Relaxed structures from a DFT study of these cases:
- C on O's site with added H near the interface of amorphous SiO2 on amorphous InGaZnO4 (model 2)
- C on O's site near the interface of amorphous SiO2 on amorphous InGaZnO4 (model 2)

They can include metastable forms and reference structures, such as a clean host or a free molecule. Learned potentials proposed many of the starting structures, and made any amorphous part.

A periodic cell (CGa20In20O149Si35Zn20, charge +3, net moment 1 μB), relaxed in HSE06:
245
Lattice="11 0 0 0 11 0 0 0 26.7144" pbc="T T T"
Zn 9.303 1.817 0
In 0.108 9.32 0.053
O 3.841 9.328 0.07
O 6.474 1.253 0.463
O 6.744 6.604 0.606
Zn 5.534 10.631 0.561
Zn 10.927 4.031 0.721
O 9.819 0.101 0.829
O 6.814 9.215 0.95
Zn 2.736 7.856 1.16
Ga 2.71 10.781 1.182
Zn 2.57 2.847 1.594
O 9.935 8.493 1.622
O 3.816 6.428 1.73
O 9.203 5.452 1.784
O 1.572 9.457 1.754
O 9.811 2.747 1.881
O 4.334 0.007 1.992
Zn 0.004 1.171 2.043
In 8.512 9.882 1.957
O 1.929 1.178 2.23
O 1.282 4.252 2.163
Zn 10.566 6.827 2.22
In 5.67 6.312 2.395
O 3.956 3.727 2.679
O 6.093 4.191 2.782
O 1.35 7.12 2.85
In 8.063 2.258 2.932
C 5.138 3.417 3.087
In 2.652 5.564 3.262
O 8.628 0.175 3.568
Ga 8.571 5.566 3.571
O 7.231 6.785 3.649
Ga 1.546 8.799 3.58
Ga 4.577 10.202 3.607
In 10.942 3.868 3.77
O 3.413 8.792 3.806
O 6.334 9.888 3.983
O 0.187 1.857 4.112
O 10.26 6.025 4.207
Zn 1.931 0.999 4.344
O 8.803 3.807 4.273
O 4.342 6.242 4.444
O 3.812 0.56 4.629
Zn 5.07 2.155 4.638
O 0.799 10.134 4.639
Zn 10.185 0.424 4.954
Zn 6.785 8.204 5.012
O 1.517 4.714 5.091
Ga 7.392 10.99 5.173
Ga 3.554 7.742 5.465
O 1.649 7.824 5.582
O 4.278 3.662 5.759
O 8.636 1.289 5.866
Ga 5.163 5.295 5.908
O 5.997 1.075 6.046
O 8.096 9.384 5.956
O 4.786 8.986 6.134
In 0.154 6.337 6.151
O 2.196 1.828 6.276
Ga 2.514 3.651 6.271
O 6.384 6.766 6.331
In 8.915 3.355 6.423
O 6.772 4.261 6.43
Ga 0.92 9.516 6.483
In 4.176 10.992 6.632
O 9.342 5.381 6.842
O 10.81 0.081 6.929
O 3.886 6.446 6.98
Ga 7.598 5.796 7.35
Zn 6.227 2.593 7.412
O 10.803 3.07 7.421
O 10.696 8.338 7.373
O 2.454 9.972 7.373
Ga 0.818 1.518 7.476
Zn 5.39 7.82 7.631
Ga 8.858 8.822 7.553
Zn 8.938 0.706 7.759
O 2.541 4.109 8.064
O 8.073 2.42 8.206
O 0.911 6.099 8.171
O 8.094 7.375 8.363
Ga 2.842 5.989 8.451
O 4.355 0.591 8.62
O 8.467 10.149 8.741
Zn 3.295 2.5 8.94
Zn 0.251 4.351 8.868
O 5.335 3.037 9.048
O 1.609 1.435 9.114
O 7.164 5.184 9.095
Ga 0.539 7.823 9.218
O 5.236 8.727 9.213
In 3.349 9.726 9.262
O 2.458 7.684 9.47
O 4.167 5.789 9.8
Ga 8.652 6.16 9.848
Ga 8.57 2.747 9.949
O 9.903 1.433 10.04
Ga 5.619 4.624 9.967
O 0.482 9.574 10.038
O 9.469 4.388 10.217
O 10.201 7.138 10.235
Zn 9.734 10.425 10.208
In 5.226 1.313 10.481
Ga 0.614 1.887 10.569
In 6.782 8.806 10.562
O 0.978 3.734 10.812
O 3.646 2.597 10.894
O 7.314 2.103 11.148
O 3.386 10.563 11.13
Ga 3.699 7.011 11.2
O 7.786 7.024 11.239
O 5.989 10.615 11.366
O 8.562 9.64 11.588
Ga 2.665 3.842 11.71
O 5.873 4.69 11.781
In 1.479 10.054 11.805
Zn 10.501 4.589 11.995
O 5.272 7.839 11.967
O 0.795 1.039 12.154
O 2.656 8.197 12.238
O 2.975 5.601 12.253
In 9.568 7.873 12.315
In 7.484 0.318 12.573
Zn 6.882 3.336 12.728
O 10.746 6.261 12.801
In 6.657 6.305 12.88
In 4.271 9.609 12.86
Zn 1.429 6.972 13.18
O 0.246 8.999 13.306
O 6.128 1.804 13.539
O 2.473 3.368 13.459
O 10.294 3.4 13.643
O 8.046 4.661 13.585
O 2.38 10.386 13.833
O 8.946 0.635 13.86
O 8.114 7.497 13.875
In 0.877 2.035 13.974
O 5.587 10.452 14.185
In 3.399 4.98 14.328
O 5.212 6.126 14.443
Si 1.065 9.769 14.522
Si 9.146 4.039 14.638
Si 5.572 0.952 14.814
O 2.108 6.435 15.041
O 0.115 10.998 15.014
Si 9.47 10.906 15.172
O 4.112 1.48 15.255
O 8.918 9.416 15.335
Si 8.104 8.04 15.403
O 8.308 2.954 15.489
O 3.955 8.167 15.571
Si 5.229 7.172 15.725
O 1.618 2.387 15.789
O 9.849 4.994 15.755
O 6.529 8.087 15.797
O 1.357 8.815 15.771
Si 2.461 7.677 16.04
O 6.571 1.095 16.083
Si 3.138 2.338 16.202
O 3.82 3.924 16.205
O 9.146 0.694 16.523
Si 7.964 1.784 16.547
O 8.789 7.168 16.543
O 5.004 6.183 16.976
Si 9.42 5.803 17.104
Si 4.681 4.671 17.437
O 2.513 7.364 17.595
O 3.202 1.854 17.718
O 6.024 3.859 17.651
O 8.333 4.981 17.954
O 7.978 2.336 18.056
O 10.589 6.205 18.139
O 0.771 0.758 18.445
Si 7.417 3.779 18.483
Si 2.062 1.7 18.849
O 3.828 4.662 18.773
Si 2.623 7.82 19.145
O 1.49 3.143 19.284
O 3.019 9.371 19.319
O 9.838 9.801 19.303
Si 10.895 0.014 19.596
Si 10.889 6.524 19.709
O 1.215 7.429 19.802
O 3.758 6.99 19.913
O 2.906 0.961 20.022
O 7.246 3.861 20.065
Si 3.857 5.42 20.212
O 10.079 1.121 20.472
O 0.1 5.09 20.453
O 9.764 7.43 20.456
Si 2.587 10.441 20.463
Si 1.281 3.995 20.639
O 0.997 10.336 20.578
Si 9.358 8.983 20.659
O 2.622 4.81 21.035
O 5.215 5.223 21.001
O 7.782 9.055 21.052
Si 6.577 4.488 21.387
O 1.045 2.892 21.795
Si 9.563 0.561 21.905
O 9.921 9.937 21.916
O 3.222 10.148 21.901
O 7.949 0.558 22.035
O 7.552 5.577 22.044
O 5.765 10.037 22.252
Si 7.354 10.05 22.28
O 6.212 3.287 22.395
O 4.518 1.27 22.83
Si 4.418 10.664 22.825
O 10.244 1.458 23.073
Si 0.6 2.337 23.215
O 9.736 5.046 23.35
Si 5.286 2.534 23.443
Si 8.368 5.928 23.38
O 8.976 7.436 23.404
O 7.848 9.682 23.799
O 1.617 1.42 24.112
O 4.137 3.524 24.079
O 0.568 3.587 24.231
O 1.073 6.133 24.236
O 4.183 10.125 24.337
Si 10.907 5.026 24.425
Si 8.945 8.675 24.436
O 6.217 2.037 24.679
O 7.511 5.598 24.689
O 3.277 7.627 24.712
O 10.332 9.312 24.912
Si 2.181 6.595 25.311
Si 4.205 8.822 25.269
O 5.721 8.263 25.431
Si 3.805 3.841 25.611
Si 1.553 1.599 25.715
O 3.004 5.229 25.812
O 8.319 8.064 25.853
O 10.334 5.112 25.966
Si 6.415 2.524 26.203
O 1.777 0.121 26.341
O 2.802 2.633 26.273
O 0.255 2.244 26.448
O 7.896 3.198 26.457
O 5.184 3.618 26.486
In 8.278 5.313 26.534
O 1.426 7.384 26.52
Si 6.865 8.02 26.524

A periodic cell (CGa20In20O149Si35Zn20, charge +3, net moment 1 μB), relaxed in HSE06:
245
Lattice="11 0 0 0 11 0 0 0 26.7144" pbc="T T T"
O 1.226 6.894 0.027
O 6.819 1.344 0.092
Zn 10.625 3.222 0.19
O 3.556 8.951 0.224
In 10.904 9.127 0.262
O 7.176 3.858 0.514
Zn 5.607 0.008 0.58
O 6.589 6.833 0.827
O 6.644 9.418 0.876
O 9.513 10.541 0.956
Ga 2.491 10.424 1.062
O 9.391 2.312 1.415
Zn 0.296 5.775 1.371
Zn 2.642 7.5 1.415
Zn 2.2 2.528 1.591
O 4.116 0.157 1.687
O 0.691 3.906 1.685
O 1.394 9.073 1.806
O 9.108 5.59 1.862
O 3.893 6.094 1.864
O 1.461 0.777 1.962
O 9.913 8.253 2.196
Zn 10.388 0.883 2.357
In 8.188 9.652 2.378
In 8.403 3.676 2.509
In 5.463 7.178 2.603
O 1.335 6.595 2.874
O 5.505 2.865 3.116
Ga 9.052 6.907 3.194
O 2.672 3.261 3.323
Ga 4.581 10.395 3.338
C 6.616 2.599 3.376
O 7.391 7.788 3.407
O 4.065 8.651 3.354
O 8.771 0.25 3.514
Ga 0.539 8.231 3.479
In 2.962 5.327 3.579
O 6.37 10.471 3.702
In 0.473 3.536 3.802
Zn 1.662 0.413 3.921
O 0.143 1.569 4.176
O 9.492 4.017 4.256
O 4.61 6.426 4.449
O 3.533 0.411 4.459
O 10.238 7.203 4.549
O 0.58 9.823 4.508
Ga 7.235 0.883 4.626
Zn 3.929 2.362 4.643
Zn 9.949 0.063 5.115
Zn 6.921 8.715 5.217
O 1.374 4.845 5.262
Ga 3.736 7.969 5.252
O 4.029 4.111 5.524
O 1.912 7.87 5.491
O 5.775 1.457 5.836
O 8.551 1.476 5.813
O 4.999 9.177 5.947
O 8.458 9.611 5.947
Ga 5.262 5.481 5.95
In 0.211 6.437 6.235
O 6.609 6.985 6.249
In 9.275 3.399 6.315
O 6.771 4.446 6.323
O 2.544 1.978 6.42
Ga 1.096 9.492 6.364
In 4.247 0.167 6.539
Ga 2.41 3.842 6.464
O 0.007 0.073 6.827
O 9.473 5.375 6.893
O 4.072 6.62 6.991
Zn 6.329 2.781 7.269
O 0.147 3.136 7.336
Ga 7.735 5.894 7.263
O 2.62 10.039 7.266
Ga 1.005 1.466 7.416
O 10.916 8.399 7.406
Ga 9.073 8.896 7.515
Zn 8.578 0.705 7.608
Zn 5.524 7.945 7.552
O 8.198 2.558 8.112
O 2.707 4.261 8.206
O 1.054 6.178 8.199
O 8.324 7.436 8.309
Ga 3.001 6.164 8.457
O 4.511 0.661 8.574
O 8.548 10.207 8.714
Zn 3.418 2.529 8.897
Zn 0.439 4.418 8.9
O 5.458 3.149 8.956
O 7.276 5.295 9.017
O 1.735 1.447 9.094
O 5.403 8.864 9.12
Ga 0.663 7.92 9.226
In 3.501 9.826 9.202
O 2.582 7.825 9.45
O 4.324 5.941 9.795
Ga 8.788 6.236 9.789
Ga 8.686 2.832 9.876
Ga 5.743 4.73 9.897
O 10.004 1.532 10.034
O 0.543 9.659 10.039
O 9.594 4.463 10.169
O 10.348 7.187 10.25
Zn 9.816 10.555 10.164
In 5.412 1.427 10.396
Ga 0.726 1.925 10.532
In 6.908 8.889 10.511
O 1.093 3.768 10.808
O 3.799 2.655 10.851
O 7.421 2.181 11.086
O 3.465 10.591 11.096
Ga 3.823 7.066 11.233
O 7.897 7.092 11.186
O 6.087 10.698 11.311
O 8.664 9.715 11.554
Ga 2.794 3.87 11.682
O 5.993 4.765 11.716
In 1.572 10.091 11.779
O 5.391 7.926 11.938
Zn 10.602 4.652 11.967
O 0.888 1.078 12.123
O 3.087 5.632 12.236
In 9.673 7.931 12.272
O 2.757 8.227 12.257
In 7.562 0.367 12.554
Zn 6.954 3.396 12.68
O 10.831 6.306 12.816
In 6.758 6.374 12.833
In 4.366 9.685 12.808
Zn 1.507 7.032 13.2
O 0.342 9.037 13.292
O 2.571 3.399 13.431
O 6.191 1.873 13.511
O 10.361 3.456 13.619
O 8.112 4.719 13.56
O 9.018 0.672 13.849
O 8.21 7.558 13.843
O 2.467 10.441 13.81
In 0.944 2.087 13.919
O 5.684 10.508 14.137
In 3.471 5.024 14.306
O 5.284 6.182 14.395
Si 1.156 9.82 14.502
Si 9.2 4.077 14.609
Si 5.637 1.003 14.777
O 0.19 0.036 14.996
O 2.2 6.477 15.074
Si 9.549 10.945 15.158
O 4.168 1.483 15.254
O 8.995 9.459 15.343
O 8.342 2.983 15.431
Si 8.186 8.079 15.378
O 4.045 8.204 15.607
O 1.659 2.418 15.743
Si 5.31 7.195 15.7
O 9.87 4.995 15.776
O 6.61 8.11 15.772
O 1.45 8.87 15.756
O 6.629 1.129 16.052
Si 2.546 7.734 16.063
Si 3.173 2.35 16.173
O 3.884 3.923 16.164
O 9.216 0.749 16.503
Si 8.02 1.823 16.502
O 8.86 7.202 16.525
O 5.095 6.17 16.932
Si 9.395 5.806 17.105
Si 4.657 4.701 17.428
O 2.567 7.487 17.637
O 3.164 1.871 17.699
O 5.921 3.844 17.852
O 8.23 5.029 17.908
O 7.999 2.386 18.004
O 10.538 6.15 18.188
O 0.752 0.71 18.482
Si 7.403 3.786 18.505
O 3.622 4.803 18.631
Si 2.027 1.701 18.829
Si 2.576 7.885 19.205
O 1.405 3.122 19.276
O 9.874 9.714 19.355
O 2.982 9.419 19.476
Si 10.866 10.99 19.644
Si 10.857 6.516 19.736
O 1.129 7.499 19.778
O 2.901 1.031 20.023
O 3.643 7.005 20.019
O 7.357 3.784 20.111
Si 3.779 5.414 20.129
O 9.912 1.06 20.427
O 0.128 5.11 20.508
O 9.712 7.369 20.519
Si 1.258 3.961 20.646
Si 2.574 10.548 20.567
O 5.237 5.172 20.691
Si 9.312 8.925 20.696
O 0.978 10.469 20.718
O 2.65 4.7 21.025
O 7.73 8.959 21.11
Si 6.479 4.399 21.312
O 0.96 2.876 21.808
Si 9.399 0.52 21.867
O 9.838 9.915 21.938
O 3.256 10.379 22.001
O 7.786 0.446 22.054
O 7.349 5.487 22.103
O 5.887 3.225 22.255
Si 7.289 9.914 22.366
O 5.704 9.756 22.498
O 10.042 1.471 23
Si 4.425 10.534 23.068
Si 0.455 2.236 23.172
O 4.889 1.041 23.404
O 9.538 4.886 23.361
Si 8.199 5.816 23.409
O 8.852 7.307 23.459
Si 5.291 2.584 23.581
O 1.445 1.181 23.94
O 7.887 9.627 23.883
O 3.912 3.286 24.145
O 0.421 3.433 24.271
O 0.86 5.98 24.31
Si 10.703 4.857 24.438
Si 8.882 8.52 24.51
O 3.896 9.882 24.463
O 7.343 5.559 24.731
O 6.402 2.801 24.757
O 3.089 7.322 24.902
O 10.307 8.963 25.06
Si 1.986 6.27 25.427
Si 3.963 8.587 25.411
Si 1.206 1.095 25.538
O 5.543 8.19 25.457
Si 3.398 3.421 25.655
O 2.694 4.854 25.884
O 8.156 7.971 25.936
O 10.713 1.534 25.973
O 10.099 4.893 25.988
O 2.306 2.256 26.201
O 1.539 10.653 26.18
Si 6.266 2.836 26.364
In 8.109 5.604 26.577
Si 6.67 8.133 26.578
Zn 8.829 1.032 26.689
O 4.661 3.099 26.666

A periodic cell (CGa20In20O149Si35Zn20, charge +2), relaxed in HSE06:
245
Lattice="11 0 0 0 11 0 0 0 26.7144" pbc="T T T"
Zn 8.831 1.091 0.035
O 6.821 1.338 0.046
O 1.236 6.898 0.032
Zn 10.629 3.256 0.245
O 3.545 8.978 0.213
In 10.902 9.162 0.257
O 7.21 3.845 0.399
Zn 5.629 0.029 0.619
O 6.607 6.833 0.82
O 6.646 9.417 0.894
O 9.504 10.553 0.948
Ga 2.493 10.45 1.076
Zn 0.286 5.799 1.392
Zn 2.648 7.529 1.416
O 9.417 2.358 1.469
Zn 2.22 2.546 1.616
O 4.131 0.141 1.713
O 0.746 3.939 1.701
O 9.156 5.596 1.85
O 3.904 6.117 1.839
O 1.392 9.093 1.798
O 1.472 0.8 1.976
O 9.922 8.256 2.203
Zn 10.381 0.905 2.397
In 8.2 9.644 2.391
In 8.354 3.713 2.582
In 5.485 7.155 2.617
O 1.352 6.625 2.878
O 5.52 2.925 3.182
Ga 9.066 6.893 3.203
C 6.682 2.619 3.406
O 2.697 3.268 3.354
O 7.402 7.767 3.411
O 4.075 8.629 3.366
Ga 4.601 10.375 3.369
O 8.809 0.221 3.516
In 2.962 5.329 3.534
Ga 0.531 8.251 3.472
O 6.393 10.431 3.748
In 0.495 3.534 3.826
Zn 1.679 0.438 3.949
O 0.155 1.571 4.21
O 9.565 4.078 4.305
O 3.548 0.421 4.455
Ga 7.207 1.005 4.531
Zn 4.13 2.368 4.543
O 4.595 6.385 4.451
O 0.61 9.82 4.516
O 10.254 7.205 4.555
Zn 9.929 0.055 5.141
Zn 6.908 8.782 5.208
O 1.442 4.832 5.288
Ga 3.735 7.945 5.26
O 1.918 7.849 5.535
O 4.131 4.032 5.604
O 8.53 1.472 5.801
O 5.746 1.44 5.886
Ga 5.3 5.464 5.945
O 4.974 9.172 5.956
O 8.473 9.595 5.977
In 0.235 6.41 6.228
O 6.621 6.989 6.237
In 9.238 3.404 6.319
O 6.828 4.444 6.333
Ga 2.497 3.788 6.441
Ga 1.093 9.475 6.375
In 4.191 0.199 6.543
O 2.518 1.929 6.475
O 0.001 0.038 6.839
O 9.497 5.383 6.949
O 4.092 6.59 7
Zn 6.29 2.784 7.261
Ga 7.748 5.91 7.269
O 2.616 10.01 7.289
Ga 0.96 1.456 7.436
O 0.074 3.098 7.381
O 10.918 8.377 7.431
Zn 5.526 7.947 7.532
Ga 9.084 8.883 7.534
Zn 8.452 0.664 7.557
O 8.157 2.524 8.123
O 2.675 4.225 8.206
O 1.076 6.178 8.214
O 8.306 7.445 8.344
Ga 3.01 6.127 8.449
O 4.486 0.653 8.601
O 8.514 10.2 8.724
Zn 3.387 2.49 8.902
Zn 0.472 4.391 8.862
O 5.44 3.139 8.967
O 7.264 5.296 9.021
O 1.694 1.422 9.121
O 5.399 8.846 9.116
Ga 0.669 7.889 9.236
In 3.505 9.812 9.203
O 2.602 7.796 9.501
O 4.307 5.902 9.801
Ga 8.783 6.213 9.796
Ga 8.669 2.817 9.866
Ga 5.738 4.717 9.897
O 9.976 1.522 10.094
O 0.536 9.629 10.051
Zn 9.822 10.55 10.132
O 9.558 4.446 10.199
O 10.352 7.155 10.264
In 5.394 1.419 10.4
In 6.925 8.89 10.475
Ga 0.701 1.93 10.552
O 1.077 3.772 10.812
O 3.772 2.636 10.862
O 7.405 2.173 11.094
O 3.462 10.58 11.1
Ga 3.782 7.084 11.194
O 7.895 7.092 11.188
O 6.087 10.686 11.315
O 8.673 9.713 11.543
Ga 2.782 3.876 11.671
O 5.979 4.755 11.724
In 1.568 10.092 11.782
O 5.371 7.916 11.913
Zn 10.581 4.658 11.956
O 0.886 1.077 12.138
O 3.061 5.642 12.223
In 9.667 7.928 12.266
O 2.746 8.232 12.281
In 7.594 0.386 12.505
Zn 6.941 3.391 12.685
O 10.811 6.299 12.84
In 6.737 6.381 12.812
In 4.371 9.675 12.795
Zn 1.492 7.027 13.187
O 0.324 9.043 13.297
O 2.568 3.407 13.428
O 6.198 1.849 13.507
O 10.35 3.451 13.621
O 8.095 4.716 13.571
O 8.191 7.558 13.84
O 2.454 10.447 13.818
O 9.004 0.665 13.857
In 0.944 2.092 13.92
O 5.646 10.486 14.162
In 3.47 5.036 14.283
O 5.278 6.188 14.396
Si 1.145 9.821 14.502
Si 9.19 4.071 14.606
Si 5.629 0.988 14.771
O 0.18 0.034 15.01
O 2.19 6.472 15.068
O 4.168 1.5 15.245
Si 9.54 10.938 15.162
O 8.334 2.977 15.435
Si 8.175 8.074 15.373
O 8.991 9.45 15.352
O 4.035 8.2 15.616
O 1.655 2.423 15.746
Si 5.305 7.198 15.702
O 9.864 4.984 15.778
O 6.603 8.113 15.781
O 1.44 8.867 15.755
O 6.617 1.12 16.052
Si 2.533 7.728 16.053
Si 3.172 2.361 16.164
O 3.875 3.936 16.158
O 9.202 0.739 16.508
Si 8.007 1.814 16.499
O 8.851 7.193 16.519
O 5.102 6.173 16.935
Si 9.385 5.798 17.1
Si 4.651 4.705 17.421
O 2.549 7.463 17.626
O 3.169 1.878 17.691
O 5.908 3.838 17.846
O 8.217 5.024 17.901
O 7.985 2.379 18.003
O 10.524 6.14 18.189
O 0.752 0.72 18.47
Si 7.39 3.781 18.498
O 3.62 4.812 18.628
Si 2.031 1.706 18.82
Si 2.56 7.884 19.185
O 1.415 3.129 19.269
O 9.873 9.715 19.341
O 2.962 9.423 19.431
Si 10.862 10.995 19.627
Si 10.851 6.513 19.733
O 1.115 7.505 19.767
O 2.902 1.026 20.012
O 3.626 7.018 20.013
O 7.348 3.786 20.103
Si 3.783 5.428 20.123
O 9.908 1.066 20.407
O 0.139 5.111 20.506
O 9.706 7.371 20.513
Si 2.569 10.54 20.542
Si 1.27 3.96 20.644
O 5.252 5.216 20.67
Si 9.312 8.931 20.686
O 0.973 10.471 20.699
O 2.664 4.702 21.022
O 7.73 8.969 21.096
Si 6.473 4.414 21.301
O 0.976 2.863 21.793
Si 9.398 0.531 21.852
O 9.84 9.926 21.92
O 7.785 0.455 22.032
O 3.253 10.327 21.966
O 7.36 5.483 22.098
O 5.84 3.243 22.215
Si 7.291 9.923 22.357
O 5.707 9.758 22.485
O 10.042 1.486 22.977
Si 4.413 10.522 23.04
Si 0.46 2.241 23.166
O 4.84 1.047 23.322
O 9.555 4.913 23.351
Si 8.21 5.833 23.404
O 8.849 7.331 23.439
Si 5.253 2.581 23.537
O 1.432 1.183 23.945
O 7.896 9.645 23.867
O 3.884 3.283 24.117
O 0.436 3.45 24.242
O 0.872 5.993 24.308
Si 10.716 4.869 24.436
O 3.893 9.882 24.44
Si 8.884 8.535 24.506
O 6.38 2.767 24.693
O 7.356 5.585 24.722
O 3.096 7.332 24.902
O 10.315 8.967 25.049
Si 1.994 6.28 25.434
Si 3.965 8.602 25.412
O 5.545 8.21 25.466
Si 1.195 1.123 25.551
Si 3.398 3.426 25.64
O 2.708 4.863 25.871
O 8.156 7.996 25.925
O 10.71 1.581 25.979
O 10.114 4.898 25.977
O 2.308 2.271 26.198
O 1.53 10.68 26.191
Si 6.275 2.831 26.305
O 4.673 3.097 26.624
In 8.125 5.599 26.577
Si 6.676 8.142 26.585

A periodic cell (CGa20In20O149Si35Zn20, charge +2), relaxed in HSE06:
245
Lattice="11 0 0 0 11 0 0 0 26.7144" pbc="T T T"
Zn 9.22 1.78 0.122
In 0.054 9.324 0.053
O 3.789 9.303 0.055
O 6.391 1.143 0.181
Zn 5.483 10.575 0.523
O 6.729 6.586 0.628
Zn 10.905 3.962 0.711
O 9.772 0.063 0.9
O 6.768 9.176 0.99
Zn 2.693 7.846 1.164
Ga 2.662 10.777 1.185
O 9.889 8.417 1.544
Zn 2.511 2.836 1.605
O 3.804 6.448 1.735
O 9.183 5.443 1.835
O 1.54 9.447 1.771
O 9.841 2.749 1.941
O 4.303 0.001 1.963
In 8.485 9.794 2.029
O 1.253 4.272 2.148
Zn 10.929 1.114 2.157
O 1.88 1.164 2.226
Zn 10.565 6.82 2.25
In 5.649 6.367 2.43
O 3.855 3.74 2.706
O 5.982 4.255 2.824
O 1.354 7.121 2.873
In 7.926 2.217 2.976
C 5.052 3.457 3.117
In 2.64 5.552 3.261
Ga 8.565 5.594 3.621
Ga 1.574 8.797 3.593
Ga 4.59 10.209 3.577
In 10.897 3.827 3.721
O 7.222 6.821 3.67
O 8.819 10.842 3.731
O 3.441 8.785 3.807
O 6.342 9.889 3.96
O 0.218 1.841 4.175
O 10.233 6.131 4.24
O 8.84 3.859 4.329
Zn 1.958 0.992 4.354
O 4.339 6.236 4.461
O 3.836 0.556 4.617
Zn 5.121 2.14 4.61
O 0.891 10.132 4.68
Zn 10.232 0.375 4.992
Zn 6.767 8.221 5.043
O 1.49 4.694 5.091
Ga 7.45 10.978 5.127
Ga 3.572 7.733 5.466
O 1.675 7.807 5.615
O 4.29 3.657 5.787
O 8.664 1.281 5.884
Ga 5.178 5.282 5.917
O 6.019 1.065 6.045
In 0.162 6.323 6.142
O 4.812 8.967 6.134
O 8.014 9.379 6.06
O 2.23 1.809 6.309
Ga 2.516 3.639 6.258
In 8.947 3.339 6.424
O 6.792 4.249 6.447
O 6.406 6.742 6.352
Ga 0.957 9.495 6.504
In 4.215 10.986 6.614
O 9.379 5.361 6.929
O 10.831 0.046 6.97
O 3.912 6.443 6.997
Zn 6.246 2.571 7.395
Ga 7.616 5.771 7.369
O 10.711 8.333 7.401
O 2.495 9.958 7.383
Ga 0.835 1.494 7.488
O 10.82 3.042 7.451
Zn 5.412 7.809 7.635
Ga 8.869 8.807 7.583
Zn 8.901 0.667 7.744
O 2.538 4.098 8.063
O 8.089 2.401 8.22
O 0.943 6.11 8.181
Ga 2.865 5.971 8.448
O 8.103 7.365 8.4
O 4.386 0.583 8.615
Zn 0.282 4.352 8.842
O 8.479 10.129 8.796
Zn 3.318 2.49 8.918
O 5.358 3.023 9.043
O 1.634 1.418 9.129
O 7.19 5.164 9.122
Ga 0.57 7.814 9.221
O 5.268 8.722 9.218
In 3.388 9.727 9.256
O 2.5 7.676 9.502
O 4.183 5.764 9.801
Ga 8.597 2.752 9.947
Ga 8.685 6.152 9.851
Ga 5.636 4.606 9.969
O 9.926 1.441 10.093
O 0.522 9.566 10.051
O 9.498 4.389 10.23
Zn 9.789 10.44 10.212
O 10.239 7.129 10.252
In 5.243 1.305 10.47
In 6.854 8.828 10.516
Ga 0.645 1.903 10.572
O 1.01 3.747 10.817
O 3.67 2.6 10.885
O 3.433 10.574 11.126
O 7.336 2.115 11.153
Ga 3.718 7.03 11.168
O 7.826 7.039 11.237
O 6.036 10.615 11.363
O 8.613 9.654 11.599
Ga 2.701 3.858 11.694
O 5.877 4.692 11.789
In 1.526 10.066 11.804
O 5.303 7.841 11.942
Zn 10.535 4.609 11.983
O 0.842 1.048 12.156
O 2.995 5.621 12.242
O 2.696 8.214 12.248
In 9.607 7.879 12.31
In 7.542 0.345 12.543
Zn 6.893 3.342 12.728
O 10.778 6.268 12.822
In 4.327 9.61 12.836
In 6.68 6.324 12.852
Zn 1.466 6.984 13.169
O 0.281 9.012 13.308
O 2.521 3.381 13.45
O 6.151 1.798 13.537
O 10.325 3.416 13.64
O 8.072 4.676 13.56
O 8.989 0.678 13.848
O 2.418 10.403 13.83
O 8.146 7.505 13.87
In 0.915 2.057 13.957
O 5.606 10.442 14.199
In 3.445 5 14.3
O 5.253 6.144 14.432
Si 1.103 9.785 14.516
Si 9.164 4.052 14.616
Si 5.596 0.945 14.81
O 0.148 0.009 15.015
O 2.154 6.447 15.035
Si 9.504 10.938 15.156
O 4.137 1.472 15.266
O 8.921 9.46 15.31
Si 8.147 8.063 15.39
O 8.303 2.972 15.454
O 4.006 8.169 15.589
Si 5.28 7.173 15.725
O 1.643 2.401 15.776
O 9.851 4.997 15.752
O 6.58 8.084 15.814
O 1.404 8.831 15.765
Si 2.504 7.689 16.032
O 6.596 1.101 16.08
Si 3.162 2.35 16.192
O 3.861 3.928 16.177
O 9.18 0.732 16.508
Si 7.984 1.808 16.525
O 8.888 7.226 16.524
O 5.081 6.164 16.964
Si 9.398 5.812 17.087
Si 4.657 4.685 17.442
O 2.539 7.376 17.588
O 3.204 1.893 17.72
O 5.929 3.82 17.824
O 8.206 5.04 17.84
O 7.996 2.385 18.023
O 10.534 6.121 18.185
O 0.773 0.777 18.437
Si 7.408 3.806 18.488
O 3.675 4.785 18.683
Si 2.06 1.727 18.845
Si 2.582 7.866 19.129
O 1.482 3.163 19.294
O 2.983 9.417 19.287
O 9.849 9.797 19.286
Si 10.886 0.029 19.581
Si 10.871 6.527 19.724
O 1.147 7.503 19.736
O 2.907 0.989 20.017
O 3.671 7.047 19.968
O 7.407 3.897 20.083
Si 3.844 5.467 20.151
O 10.045 1.132 20.435
O 0.177 5.135 20.512
O 9.735 7.428 20.463
Si 2.575 10.471 20.456
Si 9.344 8.992 20.644
O 0.986 10.382 20.584
Si 1.33 4.003 20.665
O 5.315 5.311 20.712
O 7.765 9.072 21.02
O 2.711 4.767 21.051
Si 6.564 4.517 21.312
O 1.073 2.887 21.799
Si 9.536 0.579 21.875
O 9.9 9.955 21.892
O 3.209 10.146 21.883
O 7.922 0.572 22
O 7.461 5.561 22.123
O 5.968 3.318 22.194
O 5.743 10.052 22.218
Si 7.332 10.062 22.255
Si 4.397 10.648 22.828
O 4.474 1.251 22.878
O 10.214 1.485 23.03
Si 0.582 2.337 23.211
Si 5.205 2.585 23.379
O 9.684 5.038 23.367
Si 8.317 5.917 23.435
O 8.914 7.43 23.416
O 7.821 9.693 23.768
O 1.566 1.393 24.108
O 4.036 3.519 24.058
O 0.552 3.594 24.211
O 1.018 6.134 24.241
O 4.164 10.068 24.318
Si 10.863 5.015 24.439
Si 8.901 8.682 24.437
O 6.29 2.252 24.525
O 3.247 7.583 24.705
O 7.493 5.589 24.761
O 10.294 9.315 24.895
Si 2.132 6.578 25.319
Si 4.17 8.779 25.27
O 5.685 8.227 25.45
Si 3.724 3.807 25.605
Si 1.472 1.564 25.715
O 2.935 5.201 25.821
O 8.273 8.098 25.851
O 10.304 5.082 25.98
Si 6.375 2.523 26.114
O 1.714 0.088 26.34
O 2.716 2.608 26.268
O 0.154 2.203 26.393
O 7.829 3.178 26.535
O 5.11 3.566 26.452
O 1.39 7.382 26.518
Si 6.836 8.001 26.546
In 8.258 5.274 26.611
